Computed values

Formula, Symmetry, System, Functional, Remark, Result
gaseous ZrCl3(OtBu), -, name: (tert-butoxo)trichlorozirconium, ωB97M-V//ωB97X-D3(BJ), -, O 2p AO contribution to the ionized MO (vertical ionization) 46 %; C 2p AO contribution to the ionized MO (vertical ionization) 28 %; Cl 3p AO contribution to the ionized MO (vertical ionization) 16 %; H 1s AO contribution to the ionized MO (vertical ionization) 5 %; √⟨r²⟩ of the orbital emptied upon vertical ionization 2.1 Å
the gas-phase dissociative ionization e⁻ + Mo(CO)(PF3) → Mo(CO)⁺ + PF3 + 2 e⁻, -, -, r²SCAN-D4//ωB97X-D3(BJ), not checked against measurements; a ground state's spin is unsure, minimum energy thermochemically required for the reaction at 0 K 8.27 eV
calcium–germanium neutral-atom pair in isolation, -, "lowest-energy electronic solution found, vs. two non-interacting atoms", scalar-relativistic ωB97M-V, not checked against measurements, interaction energy ΔE_int at 0.5 Å 1180.6 eV; interaction energy ΔE_int at 0.6 Å 640.3 eV; interaction energy ΔE_int at 0.7 Å 381.1 eV; interaction energy ΔE_int at 0.8 Å 243.6 eV; interaction energy ΔE_int at 0.9 Å 161.4 eV; interaction energy ΔE_int at 1 Å 106.8 eV
C, Fd-3m, "hydrogen interstitial defect (H(i)), spin-polarized, total moment 1 μB at charge state 0 and 0 μB at charge state -1", HISS + one-dimensional multiphonon theory with HSE06 coupling, "other routes probably dominate; such values missed their lab check badly, and real capture can be far faster", "σ_n (direct multiphonon, 300 K, q = 0) 9.3e-23 cm²"
gaseous SnH3Ph, -, name: trihydrido(phenyl)tin, ωB97M-V//ωB97X-D3(BJ), the ion is at best metastable, contribution of hydrogen 1s atomic orbitals to the molecular orbital holding the excess electron in the relaxed anion 40 %; contribution of tin 5p atomic orbitals to the molecular orbital holding the excess electron in the relaxed anion 37 %; contribution of tin 5s atomic orbitals to the molecular orbital holding the excess electron in the relaxed anion 14 %; weight of the relaxed anion's excess-electron orbital outside the span of the occupied free-atom shells 6 %; r.m.s. radius of the attached electron's orbital in the geometry-optimised anion 2.3 Å
B31 NiSi, -, "diffusion of the Ga(Ni)-V(Ni) complex, path: the lowest for long-range travel along one line", r2SCAN, a rival form or path lies close; not checked against measurements, "lowest principal value of the migration dipole tensor, P_saddle − ⟨P_ground⟩ with the ground state averaged over its orientations (positive when it dilates the lattice) 1.6 eV; middle principal value of the elastic dipole difference between the transition state and the orientational average of the ground state, positive for expansion 8.3 eV; largest eigenvalue of ΔP_ij = P_ij(saddle) − ⟨P_ij(ground state)⟩ averaged over orientations (positive for lattice expansion) 13.6 eV"
TiCl4 adsorbed on Si-terminated C54-TiSi2(111), -, -, detailed balance with unit sticking on optB88-vdW//rev-vdW-DF2, the same calculation in rev-vdW-DF2 missed its lab check on binding energies, log10 of the rate constant for desorption in s⁻¹ at 200 °C 8.6; log10 of the rate constant for desorption in s⁻¹ at 300 °C 9.9; log10 of the rate constant for desorption in s⁻¹ at 400 °C 10.8
wurtzite AlN with Zn on 8.33% of the cation sites and Si on 8.33% of the cation sites, -, "(0001) film at -2% biaxial strain, one quasi-random Al40Zn4Si4N48 cell", r²SCAN+rVV10, -, average effective coordination number of N 3.9; average bond length of N 1.860 Å
gas-phase dissociative ionization e⁻ + (CF3)2C=CH2 → CF3CCH2⁺ + CF3 + 2 e⁻, -, parent molecule: hexafluoroisobutene, r²SCAN-D4//ωB97X-D3(BJ), -, minimum energy thermochemically required for the reaction at 0 K 13.46 eV
one K atom on a substrate-free 1T-SnS2 single layer with an isolated S vacancy in the upper atomic plane of S, -, "as adsorbed, incident from above, supercell with 47 atoms in the sheet", HSE06+rVV10 on r²SCAN+rVV10 geometries, -, "HOMO level, with the atom-side vacuum level as zero -4.89 eV; LUMO energy relative to the vacuum level on the atom's side -4.24 eV"
elementary step *MoCl → *Mo + *Cl on the Si-terminated (110) surface of Mo5Si3, -, -, optB88-vdW//rev-vdW-DF2, the same calculation in rev-vdW-DF2 missed its lab check, activation energy from the adsorbed reactant 1.47 eV
gaseous SnH2(OH)2⁺, -, "doublet, cation of: dihydridodihydroxotin", ωB97X-D3(BJ), -, net Hirshfeld charge on the Sn atom 0.86 e; Hirshfeld atomic charge of each terminal H bound to the Sn centre 0.01 e; sum of the O and H Hirshfeld charges in each hydroxo ligand 0.05 e; Hirshfeld spin population on the Sn atom -0.01; Hirshfeld spin population per terminal H on the central Sn 0; Hirshfeld spin per OH ligand 0.51
the gas-phase dissociative electron attachment e⁻ + W(vinyl)F5 → WF5 + C2H3⁻, -, -, ωB97M-V//ωB97X-D3(BJ), not checked against measurements, minimum energy thermochemically required for the reaction at 0 K 1.59 eV
polar Pca2₁ phase of ZrO2 with 6.25 cat.% Ti, -, "coherent with the (001) plane of the polar phase at -3% biaxial strain, in its own most stable orientation, one SQS supercell (Zr30Ti2O64)", r²SCAN+rVV10, -, average effective coordination number of Ti 5.9; average bond length of Ti 2.009 Å; average effective coordination number of Zr 6.7; average bond length of Zr 2.136 Å; average effective coordination number of O 3.3; average bond length of O 2.124 Å
BaRh3Pb6, Cmcm, "relaxed using the r2SCAN functional, c the shortest axis and b the longest", HSE06, -, G/A (ballistic) across (111) 0.395 ×10¹⁵ S/m²
MoCl4 + HI → MoCl3I + HCl protolysis transition state in the gas phase, -, triplet channel, ωB97X-D3(BJ), -, imaginary frequency ν‡ (absolute value) 161 cm⁻¹; net charge of the first reactant fragment from Hirshfeld population analysis 0.09 e; integrated spin density on the atoms of reactant 1 1.88
initially clean Ir(111) after adsorption of 1.3 Br atoms per nm², -, "reaction HBr(g) → Br(surface) + 1/2 H2(g), 0.76 nm² supercell", RPBE//r²SCAN+rVV10, r2SCAN+rVV10 missed its lab check, "integral reaction energy at this coverage, averaged from zero coverage -0.77 eV"
amorphous Ga2O3, -, "Ga atom (neighbours O at 1.84, 1.88, 1.92 and 1.99 Å; nearest metal Ga at 2.72 Å; 1.82 Å from the defect) at an O vacancy holding one H (charge 0; as H on metal; the missing O was bonded to 3 Ga; nearest metals Ga at 1.8 Å, Ga at 1.8 Å, Ga at 2.5 Å, Ga at 3.1 Å and Ga at 3.4 Å)", r2SCAN, not checked against measurements; a learned potential made the glass; this method's Ga and In couplings were 30 to 70% too small in two measured radicals; the isotropic part lacks core polarization; this form is never the stable one in HSE06, ⁶⁹Ga isotropic hyperfine coupling constant 368 MHz; principal value of A(⁶⁹Ga) with the smallest magnitude 345 MHz; ⁶⁹Ga hyperfine principal value (intermediate in magnitude) 347 MHz; principal value of A(⁶⁹Ga) with the largest magnitude 413 MHz
phosphosilicate glass (PSG) with P:Si = 1:8 (Si32P4O74 model), -, "reaction P-O + H2 → P-H + H-O of one molecule with one P-O bond, attack at the P of one PO4 unit, 1.59 Å bond taken as typical, leaving O shared by 2 P with a bridging angle of 133°", PBE0-D3(BJ) on r²SCAN+rVV10 geometries, the same calculation in r2SCAN+rVV10 missed its lab check on reaction energies; the glass is a bond-switching model, overall reaction energy from the free gas molecule and guest-free glass to the product (negative if downhill) 0.57 eV
an intermediate of the gas-phase ligand exchange Ti(CH3)Cl3 + BH3 → TiH(CH3)Cl2 + BH2Cl, -, "singlet, with both the old and the new bonds", r²SCAN-D4//ωB97X-D3(BJ), not checked against measurements, H − H(separated reactants) at 298 K -67.8 kJ/mol
amorphous In-Zn oxide (In:Zn = 2:1), -, "O atom (bonded to 4 In; 3.41 Å from the defect) at interstitial H (charge -1; as H on metal; nearest metals In at 1.9 Å, In at 2.1 Å, In at 3.6 Å, In at 3.7 Å and In at 3.8 Å)", HSE06 on r²SCAN geometries, such values missed their lab check; a learned potential made the glass; usually not the lowest form at this charge, ¹⁷O quadrupole coupling C_Q (eQV_zz/h) 2.44 MHz
amorphous 4:2:3 indium-gallium-zinc oxide, -, "Zn atom (bonded to 4 O; 3.29 Å from the defect) at an O vacancy holding two H (charge +2; as one H on metal and a hydroxyl; the missing O was bonded to 3 In and 1 Zn; nearest metals In at 2.0 Å, Zn at 2.1 Å, In at 2.3 Å, In at 2.7 Å and Ga at 3.1 Å)", r2SCAN, such values missed their lab check; a learned potential made the glass, ⁶⁷Zn quadrupolar coupling constant C_Q 12.0 MHz; quadrupolar asymmetry 0.41
alpha-Al2O3, R-3c, "substitutional germanium impurity at the aluminum site (Ge(Al)), defects of charge -1 at 1×10²⁰ cm⁻³, 300 K, single-mode relaxation time approximation, no scattering by free electrons or holes", r²SCAN + T-matrix and Boltzmann transport, this method missed its lab check on dopants that give free carriers; the defect's scattering is probably a little low, ν at 50% cumulative κ_L 4.2 THz; phonon MFP at 50% thermal conductivity accumulation 45 nm
a-InGaZnO4 cooled at a rate of 3 × 10¹² K/s, -, "O atom (bonded to 1 In, 1 Ga and 2 Zn; 3.16 Å from the defect) at interstitial H (charge -1; as a hydroxyl; nearest metals Ga at 2.6 Å, Ga at 2.6 Å, Zn at 3.1 Å, Zn at 3.1 Å and Zn at 3.2 Å)", HSE06 on r²SCAN geometries, "such values missed their lab check; a learned potential made the glass; metals trap two of the electrons, and in HSE06 such forms are almost never as stable as charge +1; includes a lasting rearrangement of the glass", ¹⁷O quadrupole coupling C_Q (eQV_zz/h) 2.06 MHz